DFT results

a shorted capacitor of polar (Pca21) HfO2 (001) between W(110) electrodes, 8 cation planes thick, bcc W strained to fit the film, abrupt single-domain model, polarization counted from cubic fluorite, polarized from bottom to top, with one O moved from the film's outermost layer into the electrode at the top interface, one per 79 Å², neutral cell / r2SCAN+rVV10 (remark: not checked against measurements) / distance from the removed atom's site to the nearest tungsten after ionic relaxation: 2.07 Å / distance from the removed atom's site to the nearest oxygen after ionic relaxation: 2.17 Å / distance from the removed atom's site to the nearest hafnium after ionic relaxation: 2.04 Å / relaxed O–W nearest-neighbor distance of the moved O: 1.96 Å